First-principles data

Crystal; Symmetry; Theory; Result
monoclinic platinum rhodium telluride PtRhTe4; P2/m; r2SCAN+rVV10; C46 10.4 GPa
monoclinic Ba6PN2; C2/m; r2SCAN+rVV10; "C44 10.9 GPa; C55 10.3 GPa; C66 2.5 GPa; C15 -5.8 GPa; C25 4.3 GPa; C35 9.7 GPa"
monoclinic intermetallic NiRu2Pt8; C2/m; r2SCAN; "C44 118 GPa; C55 77.2 GPa; C66 122 GPa; C15 -15.9 GPa; C25 4.1 GPa; C35 8.2 GPa"
CuGa2; Fm-3m; r2SCAN; "C11 124 GPa; C12 76.4 GPa; C44 48.4 GPa"
monoclinic C6H6BFO2; P21/c; r2SCAN+rVV10; "C44 4.8 GPa; C55 18.3 GPa; C66 11.1 GPa; C15 15.0 GPa; C25 -4.9 GPa; C35 11.9 GPa"
orthorhombic intermetallic ZrCu6Al6; Immm; r2SCAN; "C44 75.7 GPa; C55 91.5 GPa; C66 83.7 GPa"
rhombohedral BiNi2SbO6; R3; r2SCAN+U; "C11 264 GPa; C12 133 GPa; C13 107 GPa; C33 209 GPa; C44 70.3 GPa; C14 -2.1 GPa"
monoclinic cesium rubidium telluride CsRbTe5; Cm; r2SCAN+rVV10; C46 -5.0 GPa